Simulation summary

Formula	Case	Functional	Remark	C_Q(¹¹⁵In) [MHz]
InGaZnO4 (amorphous, low density, 4.75 g/cm³)	In atom (bonded to 5 O; 2.58 Å from the defect) at interstitial H (charge +1; as a hydroxyl; nearest metals In at 2.6 Å, In at 2.6 Å, Zn at 2.8 Å, In at 2.8 Å and Zn at 3.0 Å)	LAK on r2SCAN geometries	such values missed their lab check, which had only other elements; a learned potential made the glass	-175